According to r2SCAN+rVV10, half-Heusler TiPtSb has a mass density of 10.09 g/cc, a cohesive energy of 5.33 eV per atom and a density of states at the Fermi level of 0.94 per eV per atom.
At the r2SCAN level, RhPtGe2 (P21/c) shows a mass density of 11.69 g/cc, a formation energy ΔE_cp relative to the most competing phases of 34 meV/atom, a cohesive energy of 5.26 eV per atom and a density of states at the Fermi level of 0.24 per eV per atom.
Experiment gives ThC2 (C2/c) a density of 8.96 g/cm³ (monoclinic) and a cohesive energy of 7.35 eV per atom (monoclinic, atomization energy from thermochemical data at 298 K). According to r2SCAN, α-ThC2 (C2/c) has a mass density of 9.05 g/cc, a formation energy ΔE_cp relative to the most competing phases of -77 meV/atom, a cohesive energy of 7.45 eV per atom and a density of states at the Fermi level of 0.34 per eV per atom.
As measured, CaZn(CO3)2 (R-3) has a density of 3.45 g/cm³ (minrecordite, given as specific gravity). At the r2SCAN level, minrecordite (CaZn(CO3)2) shows a mass density of 3.50 g/cc, a formation energy ΔE_cp relative to the most competing phases of 1 meV/atom and a cohesive energy of 5.59 eV per atom.
At the r2SCAN level, ThCu2Sn (P63/mmc) shows a mass density of 9.94 g/cc, a formation energy ΔE_cp relative to the most competing phases of -12 meV/atom, a cohesive energy of 4.65 eV per atom and a density of states at the Fermi level of 0.13 per eV per atom.
At the r2SCAN level, double perovskite strontium aluminum niobate shows a mass density of 5.50 g/cc, a formation energy ΔE_cp relative to the most competing phases of -47 meV/atom and a cohesive energy of 6.35 eV per atom.
At the r2SCAN+D4 level, Ge2OS (P21) shows a mass density of 4.08 g/cc and a formation energy ΔE_cp relative to the most competing phases of 181 meV/atom.
At the r2SCAN+rVV10 level, ordered Sn0.5Si0.5O2 (Cmcm) shows a mass density of 5.03 g/cc, a formation energy ΔE_cp relative to the most competing phases of 114 meV/atom and a cohesive energy of 5.67 eV per atom.
According to r2SCAN, LaCo3 (C2/m) has a mass density of 8.18 g/cc, a formation energy ΔE_cp relative to the most competing phases of 96 meV/atom, a cohesive energy of 4.47 eV per atom and a density of states at the Fermi level of 0.70 per eV per atom.
According to r2SCAN, B2 TiCo (Pm-3m) has a mass density of 6.65 g/cc, a formation energy ΔE_cp relative to the most competing phases of -78 meV/atom, a cohesive energy of 5.11 eV per atom and a density of states at the Fermi level of 0.58 per eV per atom.
According to r2SCAN+U, CsVTeO6 (P3) has a mass density of 4.39 g/cc and a formation energy ΔE_cp relative to the most competing phases of 54 meV/atom.
At the r2SCAN+rVV10 level, ThPt3Hg (I4/mmm) (no spin) shows a mass density of 17.34 g/cc, a cohesive energy of 5.91 eV per atom and a density of states at the Fermi level of 0.27 per eV per atom.